First-principles data

Within PBEsol on HSE06 geometries, a substitutional Hg impurity at the Ga site in GaP (charge 0, spin 1/2, about Cs symmetry, nucleus: P with 4 Ga at 2.36 Å, 7.84 Å from the atom with the most spin, mean of 2 alike) (remark: probably depends on the cell's size; sensitive to the k-mesh; the isotropic part lacks core polarization; in a test radical the isotropic part was over 25% off the all-electron value) is found to have an A_iso(³¹P) of 7.28 MHz and an axial hyperfine parameter b of phosphorus-31 (with A∥ = a + 2b) of 7.94 MHz.